According to HSE06, TaMoAuAl5 [Pmm2, #25] has a bulk modulus B of 153 GPa.

At the PBEsol level, TiTaMn4 [F-43m, #216] shows an average volume per atom of 12.5 Å³ per atom.

According to MACE-MPA-0 (machine-learned potential), TiNiPt2AlGa [Pmm2, #25] (Pmm2 order with 0% unlike pairs) has an average volume per atom of 14.4 Å³ per atom.

According to HISS, IrMn3Ag2 [Pm, #6] has a DOS within ~0.2 eV of E_F of 0.345 states/eV per atom, a spin polarization P close to the Fermi level of -15.96 % and a maximum spin magnetic moment on a single atom of 4.459 μB.

At the HISS level, Mn3Ag2 [I4/mmm, #139] shows a DOS within ~0.2 eV of E_F of 0.352 states/eV per atom, a spin polarization P close to the Fermi level of -30.82 % and a maximum spin magnetic moment on a single atom of 4.593 μB.

At the r²SCAN+rVV10 level, In2ZrCl6 [P-31m, #162] (at 3 GPa) shows a relative volume change of -14.36 %.

According to optB88-vdW, Au3TaTe4 [P-42m, #111] (+1% biaxial strain in the (001) plane) has a DOS within ~0.2 eV of E_F of 0.100 states/eV per atom.

According to MACE-MPA-0 (machine-learned potential), Sc3TiAl2O9 [P-3m1, #164] has a minimum optical phonon frequency ω_min at the Γ point (imaginary modes negative) of -317.9 cm-1.

At the PET-OMat-S+D3(BJ) (machine-learned potential) level, ZrSiS (zirconium silicon sulfide) [P4/nmm, #129] (-2% biaxial strain in the (110) plane) shows a minimum optical phonon frequency ω_min at the Γ point (imaginary modes negative) of 139.2 cm-1.

According to LDA, α-titanium trichloride [R-3, #148] has a magnetic moment per atom of 0.25 μ_B/atom.

According to PBEsol, Cd2Ge2PBi2As [P1, #1] has a DOS within ~0.4 eV of E_F of 0.142 states/eV per atom.

At the vdW-DF-cx level, Sr2W3O8 [C2/m, #12] (-2.4% biaxial strain in the (010) plane) shows a DOS within ~0.4 eV of E_F of 0.127 states/eV per atom.

According to PBEsol, LiHg2InSe2S2 [P-4, #81] (+1% biaxial strain in the (001) plane) has an average volume per atom of 25.6 Å³ per atom.

According to r²SCAN+D3(BJ), AuCl3 (gold(III) chloride) [P2_1/c, #14] (+2.25% biaxial strain in the (001) plane) has an energy at which optical absorption first reaches 10 per micrometre of 1.905 eV, a spectral reflectance at 589 nm of 27.35 %, a RI at 589 nm of 2.800, an extinction coefficient k at 589 nm of 0.988, a RI at 193 nm of 1.690 and an extinction coefficient k at 193 nm of 0.471.

According to PBEsol, CrZr2NbN4 [I-4m2, #119] (spins alternating (001) planes) has an a of 4.433 Å, a c-axis lattice parameter of 8.790 Å, a D_calc of 7.369 g/cc and a mean NN distance of 2.162 Å.

According to PBEsol, Cd5OTe4 [I-4m2, #119] has a hole conductivity effective mass (directional harmonic mean) of 0.740 m₀.